Ba₅Ga (P4/mmm), (110) surface, 11.7 Å thick by r2SCAN+SOC => density of states within about 0.2 eV of the Fermi energy 1.525 states/eV per atom
GeInS₃ (C2/m) by rVV10 => Hill shear modulus 14.87 GPa, Hill Young's modulus E_H 39.00 GPa, Voigt-Reuss-Hill Poisson ratio ν_VRH 0.312
Au₃CsRb₂Sb₂ (R3̄m) by HSE06 => Hill shear modulus 7.63 GPa, Hill Young's modulus E_H 19.85 GPa, elastic constant C11 24.76 GPa, elastic constant C12 8.33 GPa, elastic constant C13 12.91 GPa, elastic constant C33 36.06 GPa
F₄O₃Pu₄S (I4̄2m) by r²SCAN => highest spin magnetic moment among all atomic sites 4.999 μ_B
Cu₂MgS₂Se₂Si (C2), neutral Si-on-Mg antisite (Si_Mg), 32-site supercell by vdW-DF-C09 => calculated occupied-unoccupied gap 0.115 eV
BGa₂P₃ (Cm), (010) surface, 10.9 Å thick by r²SCAN => mean distance to the closest neighbouring atom 2.106 Å, film thickness measured between the outermost atomic centers 9.759 Å, shortest interatomic distance 1.958 Å
Si₅Yb₃ (P31m), substitutional Sn impurity at the Si site (Sn_Si) (3-fold site), 1 out of 15 by revTPSS => density of states within about 0.4 eV of the Fermi energy 0.391 states/eV per atom
Ir₂MgMo (P4/mmm), substitutional Pt impurity at the Ir site (Pt_Ir), 1 out of 16 by mBEEF (remark: doubtful: it includes the strain energy of another functional's geometry) => ΔE_sub -0.7 eV
MoPdRh7 (Imm2) by r²SCAN => mean atomic volume 14 Å^3/atom
F₃Nb₂O₂ (C2/c), (001) surface, 8.1 Å thick by HSE06 (remark: doubtful: it includes the strain energy of another functional's geometry) => E_surf 1.0 J/m^2
CaGe₂O₇Ti (C2), substitutional F impurity at the O site (F_O) (site 2 of 4), 1 out of 21 by PBEsol => ΔE_sub 0.6 eV
WMo3S7Se (Cm), neutral S vacancy (site 6 of 7), 24-atom cell by HSE06@PBE => calculated maximum bandgap in the neighbourhood of the Fermi energy 0.821 eV, calculated occupied-unoccupied gap 0.821 eV
CuLa₂NiO₆, (112̄0)-oriented film, ~11 Å thick by HSE06 => calculated band gap E_g 0.0 eV
NiBiSe (P213), (001) surface, 12.3 Å film by HISS (remark: doubtful: it includes the strain energy of another functional's geometry) => E_surf 0.4 J/m^2
KCdCO3F (P-6c2), Cl substituting for O, 1 in 18 by r²SCAN => ΔE_sub 4.5 eV
Fe₂MnNZn (P4/mmm), substitutional Ni impurity at the Fe site (Ni_Fe), 1 out of 12 by r²SCAN => density of states within about 0.4 eV of the Fermi energy 0.497 states/eV per atom, spin polarisation near the Fermi level -61.15 %, total spin magnetic moment of the cell 46.81 μ_B, highest spin magnetic moment among all atomic sites 3.227 μ_B